Simulation summary

Within DFT-PBEsol, randomly distributed C interstitials in NiSi (space group Pnma, #62) (3.1 per 100 lattice sites, begun on the site that a DFT search chose) (remark: the interstitials may not be on their most stable site) is found to have an energy change per interstitial atom on starting instead at the ML-potential-chosen site of 0.13 eV.